With r2SCAN+rVV10, we obtain for the removal of one surface atom as CuCl2(g) on initially bare Cu(111), after adsorbing 13.7 Cl per nm² (0.66 nm² cell) (remark: not checked against measurements; a rebuilt layer, which a real surface needn't reach; an upper bound) a removal energy at the easiest site found, with any ligands taken from the surface of 1.63 eV.
With RPBE//r2SCAN+rVV10, we obtain for the removal of one surface atom as SiCl4(g) on Si(100)-(2×1) surface with every dimer terminated by one H per atom, loaded with 5.1 HCl/nm² (1.18 nm² cell) (remark: not checked against measurements; a rebuilt layer, which a real surface needn't reach; an upper bound) a removal energy at the easiest site found, with any ligands taken from the surface of 1.36 eV.
Calculations on the removal of one surface atom as PCl3(g) on Cl adsorbed on clean InP(110), coverage 12.2 nm⁻² (1.47 nm² cell) with r2SCAN+rVV10 (remark: not checked against measurements; a rebuilt layer, which a real surface needn't reach; an upper bound) yield a removal energy at the easiest site found, with any ligands taken from the surface of 2.18 eV.
With rev-vdW-DF2//r2SCAN+rVV10, we obtain for the removal of one surface atom as AlO(g) on O/Al(100) with 12.6 O atoms nm⁻² adsorbed on the originally clean surface (1.27 nm² cell) (remark: not checked against measurements; a rebuilt layer, which a real surface needn't reach; an upper bound) a removal energy at the easiest site found, with any ligands taken from the surface of 6.22 eV.
With HSE06//r2SCAN+rVV10, we obtain for the removal of one surface atom as NH3(g) on AlN(10-10), with one NH2 on each top Al and one H on each top N, after adsorbing 1.1 HCl per nm² (0.93 nm² cell) (remark: not checked against measurements; an upper bound) a removal energy at the easiest site found, with any ligands taken from the surface of 0.40 eV.
With r2SCAN+rVV10, we obtain for the removal of one surface atom as H2O(g) on hydroxylated monoclinic HfO2(-111) with 2.3 terminal and 2.3 bridging OH per nm², after adsorption of 6.1 HF per nm² (1.31 nm² cell) (remark: not checked against measurements; a rebuilt layer, which a real surface needn't reach; an upper bound) a removal energy at the easiest site found, with any ligands taken from the surface of 0.76 eV.
Calculations on the removal of one surface atom as SiF(g) on Si0.5Ge0.5(100)-(2×1), with one Cl on each dimer atom, after replacing 3.3 Cl per nm² by F (1.23 nm² cell) with RPBE//r2SCAN+rVV10 (remark: not checked against measurements; an upper bound; one random arrangement of the alloy) yield a removal energy at the easiest site found, with any ligands taken from the surface of 4.22 eV.
Calculations on the removal of one surface atom as GaBr3(g) on rearranged form of amorphous InGaZnO4 with OH, after replacing 5.2 OH per nm² by Br (1.16 nm² cell) with rev-vdW-DF2//r2SCAN+rVV10 (remark: not checked against measurements; a rebuilt layer, which a real surface needn't reach; an upper bound; one patch of a glass that a learned potential made) yield a removal energy at the easiest site found, with any ligands taken from the surface of 4.05 eV.
Calculations on the removal of one surface atom as ZnCl2(g) on hydroxylated wurtzite ZnO(0001), with 5.6 bridging OH per nm², after replacing 3.7 OH per nm² by Cl (1.08 nm² cell) with r2SCAN+rVV10 (remark: not checked against measurements; an upper bound; the polar slab has an unscreened field) yield a removal energy at the easiest site found, with any ligands taken from the surface of 4.12 eV.
Calculations on the removal of one surface atom as GeCl(g) on initially clean Ge(100)-p(2×2) with buckled dimers after adsorption of 4.7 Cl atoms per nm² (1.28 nm² cell) with r2SCAN+rVV10 (remark: not checked against measurements; an upper bound) yield a removal energy at the easiest site found, with any ligands taken from the surface of 4.67 eV.
With RPBE//r2SCAN+rVV10, we obtain for the removal of one surface atom as MoF2(g) on F/Mo(100) with 30.3 F atoms nm⁻² adsorbed on the originally clean surface (0.79 nm² cell) (remark: not checked against measurements; a rebuilt layer, which a real surface needn't reach; an upper bound; its electronic state is in doubt; r2SCAN+rVV10's magnetism here may be an artefact) a removal energy at the easiest site found, with any ligands taken from the surface of 2.89 eV.
Calculations on the removal of one surface atom as NH3(g) on β-Si3N4(0001) with 6.0 NH2 and 6.0 NH per nm², after adsorbing 0.7 HCl per nm² (1.50 nm² cell) with r2SCAN+rVV10 (remark: not checked against measurements; an upper bound) yield a removal energy at the easiest site found, with any ligands taken from the surface of 0.65 eV.
Calculations on the removal of one surface atom as RuBr4(g) on initially bare Ru(0001), after adsorbing 7.9 Br per nm² (0.76 nm² cell) with r2SCAN+rVV10 (remark: not checked against measurements; an upper bound) yield a removal energy at the easiest site found, with any ligands taken from the surface of 8.70 eV.
Calculations on the removal of one surface atom as SiF4(g) on rearranged F-containing amorphous SiO2 after adsorption of 0.7 HF/nm² (1.45 nm² cell) with r2SCAN+rVV10 (remark: not checked against measurements; a rebuilt layer, which a real surface needn't reach; an upper bound; one patch of a glass that a learned potential made) yield a removal energy at the easiest site found, with any ligands taken from the surface of 6.44 eV.
With r2SCAN+rVV10, we obtain for the removal of one surface atom as TiF(g) on initially bare TiN(100), after replacing 1.4 N per nm² by 3 F each (0.71 nm² cell) (remark: not checked against measurements; an upper bound) a removal energy at the easiest site found, with any ligands taken from the surface of 6.72 eV.
Calculations on the removal of one surface atom as AlF3(g) on structurally rearranged fluorine-bearing amorphous Al2O3 with 2.7 oxygen atoms per square nanometer each replaced by 2 F (1.11 nm² cell) with r2SCAN+rVV10 (remark: not checked against measurements; an upper bound; one patch of a glass that a learned potential made) yield a removal energy at the easiest site found, with any ligands taken from the surface of 2.98 eV.
With rev-vdW-DF2//r2SCAN+rVV10, we obtain for the removal of one surface atom as CH2(g) on diamond(100)(2×1) + 15.8 H/nm², adsorbed on the bare symmetric-dimer surface (1.01 nm² cell) (remark: not checked against measurements; an upper bound; r2SCAN+rVV10's magnetism here may be an artefact) a removal energy at the easiest site found, with any ligands taken from the surface of 10.27 eV.
With RPBE//r2SCAN+rVV10, we obtain for the removal of one surface atom as NiI2(g) on I adsorbed on clean NiAl(110), coverage 13.0 nm⁻² (0.92 nm² cell) (remark: not checked against measurements; a rebuilt layer, which a real surface needn't reach; an upper bound) a removal energy at the easiest site found, with any ligands taken from the surface of -0.20 eV.